Calculated properties

## hexagonal Ti4AgC3 (titanium silver carbide) (space group P6_3/mmc, no. 194), gold incorporated on the silver sublattice (Au_{Ag}), 25% Au doping
HSE12 results
electronic DOS in a window of about ±0.4 eV centered on the Fermi energy: 0.253 states/eV per atom

## rhombohedral intermetallic AgCuNiSn (space group R-3m, no. 166), neutral tin vacancy (V_{Sn}) (next to 6 Cu and 2 Ni), 32 atoms per supercell
LDA results
electronic DOS in a window of about ±0.4 eV centered on the Fermi energy: 0.421 states/eV per atom

## Fe2PtAu, (110) film, about 8 Å thick, with Li for the outermost Au
PBEsol+DMFT results
largest long-lived d-shell local moment in the paramagnetic state: 2.815 Bohr magnetons
largest instantaneous d-shell magnetic moment: 2.930 Bohr magnetons

## W2Mo3S5Se5 (space group Cm), sheet, 1 layer
r2SCAN+rVV10 results
cleavage energy E_cl: 0.36 J/m²